DFT results

Task: estimate the r2SCAN meta-GGA result for tetragonal La₂IrZn₃Ga₄ in No. 115.
Answer: interband ε2 (3 eV) 12 and interband ε2 (5 eV) 8.8

Q: What does r2SCAN meta-GGA give for tetragonal ordered Mg₂.₅Zn₀.₅In₄ in No. 82?
A: The interband ε2 (3 eV) is 6.4 and the interband ε2 (5 eV) is 1.3.

Task: estimate the r2SCAN meta-GGA result for tetragonal TiTa₃Fe₄ in No. 123.
Answer: interband ε2 (3 eV) 21 and interband ε2 (5 eV) 14

Q: What does r2SCAN meta-GGA give for ZrTiInAl in P4mm?
A: The interband ε2 (3 eV) is 14 and the interband ε2 (5 eV) is 12.

Task: estimate the r2SCAN meta-GGA result for Nb2CoPt in P4/mmm.
Answer: interband ε2 (0.5 eV) 49, interband ε2 (0.75 eV) 45, interband ε2 (1 eV) 49, interband ε2 (1.25 eV) 45, interband ε2 (1.5 eV) 35 and interband ε2 (2 eV) 25

Q: What does r2SCAN meta-GGA give for orthorhombic NdPtAl in No. 62?
A: The interband ε2 (3 eV) is 9.0 and the interband ε2 (5 eV) is 8.7.

Q: What does r2SCAN meta-GGA give for rhombohedral Hf₂FeAl₃ in No. 166?
A: The interband ε2 (0.5 eV) is 45, the interband ε2 (0.75 eV) is 41, the interband ε2 (1 eV) is 28, the interband ε2 (1.25 eV) is 26, the interband ε2 (1.5 eV) is 25 and the interband ε2 (2 eV) is 17.

Q: What does r2SCAN meta-GGA give for hexagonal Ti₄CuSnN₂ in No. 187?
A: The interband ε2 (3 eV) is 13 and the interband ε2 (5 eV) is 11.

Task: estimate the r2SCAN meta-GGA result for mertieite-II (Pd₈Sb₃).
Answer: interband ε2 (3 eV) 8.9 and interband ε2 (5 eV) 6.5

Task: estimate the r2SCAN meta-GGA result for orthorhombic PdPtSb in No. 62.
Answer: interband ε2 (0.5 eV) 71, interband ε2 (0.75 eV) 35, interband ε2 (1 eV) 34, interband ε2 (1.25 eV) 26, interband ε2 (1.5 eV) 21 and interband ε2 (2 eV) 14

Q: What does r2SCAN meta-GGA give for tetragonal Y₅IrZn₄ in No. 123?
A: The interband ε2 (0.5 eV) is 44, the interband ε2 (0.75 eV) is 16, the interband ε2 (1 eV) is 13, the interband ε2 (1.25 eV) is 16, the interband ε2 (1.5 eV) is 20 and the interband ε2 (2 eV) is 14.

Q: What does r2SCAN meta-GGA give for LaRu2Zn2B in P4/mmm?
A: The interband ε2 (0.5 eV) is 60, the interband ε2 (0.75 eV) is 43, the interband ε2 (1 eV) is 30, the interband ε2 (1.25 eV) is 16, the interband ε2 (1.5 eV) is 13 and the interband ε2 (2 eV) is 17.

Task: estimate the r2SCAN meta-GGA result for CeTcMnSi2 in I-4m2.
Answer: interband ε2 (3 eV) 11 and interband ε2 (5 eV) 7.9

Q: What does r2SCAN meta-GGA give for Y4Cu3O4S4 in I-42m?
A: The interband ε2 (0.5 eV) is 5.6, the interband ε2 (0.75 eV) is 0.29, the interband ε2 (1 eV) is 0.52, the interband ε2 (1.25 eV) is 0.49, the interband ε2 (1.5 eV) is 0.79 and the interband ε2 (2 eV) is 2.1.

Q: What does r2SCAN meta-GGA give for hexagonal LaPd₃PtB in No. 191?
A: The interband ε2 (3 eV) is 15 and the interband ε2 (5 eV) is 7.7.

Task: estimate the r2SCAN meta-GGA result for monoclinic PtAuSb in No. 12.
Answer: interband ε2 (3 eV) 12 and interband ε2 (5 eV) 7.8